Al₃PtNd (I4mm) was studied in r²SCAN, where its ΔH_f equals -0.92 eV per atom.